First-principles data

r²SCAN gives AlTi3N4 [Pm-3m] an interband ε2 at 3 eV of 2.9 and an interband ε2 at 5 eV of 7.3.
r²SCAN predicts that La2Pt4SbSi3 [P-4m2, no. 115] has an interband ε2 at 0.5 eV of 65, an interband ε2 at 0.75 eV of 32, an interband ε2 at 1 eV of 23, an interband ε2 at 1.25 eV of 19, an interband ε2 at 1.5 eV of 15 and an interband ε2 at 2 eV of 15.
r²SCAN gives Nb2Pt9Zn intermetallic [P4/mmm, no. 123] an interband ε2 at 0.5 eV of 24, an interband ε2 at 0.75 eV of 37, an interband ε2 at 1 eV of 48, an interband ε2 at 1.25 eV of 40, an interband ε2 at 1.5 eV of 37 and an interband ε2 at 2 eV of 36.
r²SCAN gives Ba4PtGa4 intermetallic [P42/nmc, no. 137] an interband ε2 at 0.5 eV of 32, an interband ε2 at 0.75 eV of 19, an interband ε2 at 1 eV of 28, an interband ε2 at 1.25 eV of 23, an interband ε2 at 1.5 eV of 22 and an interband ε2 at 2 eV of 20.
r2SCAN+rVV10 predicts that the strontium yttrium sulfide Sr5YS6 [C2/m, no. 12] has an interband ε2 at 3 eV of 0.08 and an interband ε2 at 5 eV of 3.7.
r²SCAN predicts that Zr2PdPtCu2Al2 [P-4m2] has an interband ε2 at 0.5 eV of 2.6, an interband ε2 at 0.75 eV of 12, an interband ε2 at 1 eV of 43, an interband ε2 at 1.25 eV of 34, an interband ε2 at 1.5 eV of 27 and an interband ε2 at 2 eV of 13.
r²SCAN predicts that the strontium tantalum oxide Sr2Ta5O9 [P4/mmm, no. 123] has an interband ε2 at 0.5 eV of 0.92, an interband ε2 at 0.75 eV of 2.8, an interband ε2 at 1 eV of 10, an interband ε2 at 1.25 eV of 11, an interband ε2 at 1.5 eV of 8.6 and an interband ε2 at 2 eV of 6.3.
r²SCAN predicts that Sc4FeAg3 [P4/mmm] has an interband ε2 at 0.5 eV of 64, an interband ε2 at 0.75 eV of 24, an interband ε2 at 1 eV of 15, an interband ε2 at 1.25 eV of 13, an interband ε2 at 1.5 eV of 9.5 and an interband ε2 at 2 eV of 8.4.
r²SCAN gives CrNi6Rh intermetallic [P-6m2, no. 187] an interband ε2 at 0.5 eV of 125, an interband ε2 at 0.75 eV of 78, an interband ε2 at 1 eV of 63, an interband ε2 at 1.25 eV of 52, an interband ε2 at 1.5 eV of 34 and an interband ε2 at 2 eV of 26.
r²SCAN predicts that VFe4Ni3 intermetallic [Immm, no. 71] has an interband ε2 at 3 eV of 19 and an interband ε2 at 5 eV of 6.4.
r2SCAN+rVV10 gives the strontium gold antimonide SrAu3Sb [Cmcm, no. 63] an interband ε2 at 0.5 eV of 51, an interband ε2 at 0.75 eV of 64, an interband ε2 at 1 eV of 45, an interband ε2 at 1.25 eV of 40, an interband ε2 at 1.5 eV of 26 and an interband ε2 at 2 eV of 14.
r²SCAN predicts that PtCu4Au2 intermetallic [I4/mmm, no. 139] has an interband ε2 at 0.5 eV of 88, an interband ε2 at 0.75 eV of 59, an interband ε2 at 1 eV of 29, an interband ε2 at 1.25 eV of 26, an interband ε2 at 1.5 eV of 20 and an interband ε2 at 2 eV of 14.
r²SCAN gives the lanthanum copper gallium germanide La2Cu3Ga4Ge [P-4m2, no. 115] an interband ε2 at 0.5 eV of 64, an interband ε2 at 0.75 eV of 42, an interband ε2 at 1 eV of 28, an interband ε2 at 1.25 eV of 21, an interband ε2 at 1.5 eV of 24 and an interband ε2 at 2 eV of 21.
r²SCAN gives LaNiGa2Al4 intermetallic [P4/mmm, no. 123] an interband ε2 at 3 eV of 22 and an interband ε2 at 5 eV of 8.1.
r2SCAN+rVV10 gives AuBrSe2 [Cm, no. 8] an interband ε2 at 3 eV of 15 and an interband ε2 at 5 eV of 4.0.
r²SCAN gives BaZn12 [I4/mmm] an interband ε2 at 0.5 eV of 106, an interband ε2 at 0.75 eV of 66, an interband ε2 at 1 eV of 56, an interband ε2 at 1.25 eV of 53, an interband ε2 at 1.5 eV of 49 and an interband ε2 at 2 eV of 36.
r²SCAN predicts that AsCHf2 [R3m, no. 160] has an interband ε2 at 0.5 eV of 13, an interband ε2 at 0.75 eV of 11, an interband ε2 at 1 eV of 6.1, an interband ε2 at 1.25 eV of 5.5, an interband ε2 at 1.5 eV of 8.0 and an interband ε2 at 2 eV of 11.
r²SCAN gives Ag4Zn5Al2 intermetallic [P2/m, no. 10] an interband ε2 at 3 eV of 10 and an interband ε2 at 5 eV of 2.3.
r²SCAN gives MgZr2Pd2 intermetallic [P4/mbm, no. 127] an interband ε2 at 0.5 eV of 80, an interband ε2 at 0.75 eV of 56, an interband ε2 at 1 eV of 41, an interband ε2 at 1.25 eV of 30, an interband ε2 at 1.5 eV of 20 and an interband ε2 at 2 eV of 22.
r²SCAN predicts that the calcium palladium antimonide Ca8Pd2Sb [C2/m, no. 12] has an interband ε2 at 0.5 eV of 45, an interband ε2 at 0.75 eV of 42, an interband ε2 at 1 eV of 26, an interband ε2 at 1.25 eV of 24, an interband ε2 at 1.5 eV of 17 and an interband ε2 at 2 eV of 8.1.
r²SCAN predicts that BaCa2MgNi intermetallic [P4/mmm, no. 123] has an interband ε2 at 0.5 eV of 29, an interband ε2 at 0.75 eV of 26, an interband ε2 at 1 eV of 23, an interband ε2 at 1.25 eV of 20, an interband ε2 at 1.5 eV of 17 and an interband ε2 at 2 eV of 12.
r²SCAN predicts that Sr3Ni2Ir7 intermetallic [R-3m, no. 166] has an interband ε2 at 0.5 eV of 79, an interband ε2 at 0.75 eV of 63, an interband ε2 at 1 eV of 54, an interband ε2 at 1.25 eV of 46, an interband ε2 at 1.5 eV of 42 and an interband ε2 at 2 eV of 32.
r²SCAN gives AlCu2Se2Te [Cmc21, no. 36] an interband ε2 at 3 eV of 1.9 and an interband ε2 at 5 eV of 7.6.
r²SCAN predicts that TaRuPdPt [Pmmm] has an interband ε2 at 0.5 eV of 25, an interband ε2 at 0.75 eV of 32, an interband ε2 at 1 eV of 37, an interband ε2 at 1.25 eV of 33, an interband ε2 at 1.5 eV of 34 and an interband ε2 at 2 eV of 43.
r²SCAN gives Ag2Au8Bi [C2/m] an interband ε2 at 0.5 eV of 109, an interband ε2 at 0.75 eV of 77, an interband ε2 at 1 eV of 50, an interband ε2 at 1.25 eV of 37, an interband ε2 at 1.5 eV of 23 and an interband ε2 at 2 eV of 11.
r²SCAN predicts that Pd4AuIn3 intermetallic [P4/mmm, no. 123] has an interband ε2 at 3 eV of 8.1 and an interband ε2 at 5 eV of 6.5.
r²SCAN gives AsBaO6Pd [P312, no. 149] an interband ε2 at 0.5 eV of 7.2, an interband ε2 at 0.75 eV of 5.2, an interband ε2 at 1 eV of 3.5, an interband ε2 at 1.25 eV of 3.2, an interband ε2 at 1.5 eV of 2.2 and an interband ε2 at 2 eV of 0.47.
r²SCAN gives Ca2Mg3Ag intermetallic [P63/mmc, no. 194] an interband ε2 at 0.5 eV of 88, an interband ε2 at 0.75 eV of 41, an interband ε2 at 1 eV of 34, an interband ε2 at 1.25 eV of 23, an interband ε2 at 1.5 eV of 16 and an interband ε2 at 2 eV of 6.3.
r²SCAN predicts that V2MoCr intermetallic [R-3m, no. 166] has an interband ε2 at 3 eV of 27 and an interband ε2 at 5 eV of 12.
r²SCAN predicts that LiIrSb [P4/nmm] has an interband ε2 at 3 eV of 7.5 and an interband ε2 at 5 eV of 7.6.
r²SCAN gives V3FeRu4 intermetallic [R-3m, no. 166] an interband ε2 at 0.5 eV of 76, an interband ε2 at 0.75 eV of 47, an interband ε2 at 1 eV of 41, an interband ε2 at 1.25 eV of 47, an interband ε2 at 1.5 eV of 48 and an interband ε2 at 2 eV of 36.
r²SCAN gives the scandium palladium phosphide Sc3Pd4P4 [Immm, no. 71] an interband ε2 at 0.5 eV of 20, an interband ε2 at 0.75 eV of 22, an interband ε2 at 1 eV of 24, an interband ε2 at 1.25 eV of 18, an interband ε2 at 1.5 eV of 19 and an interband ε2 at 2 eV of 18.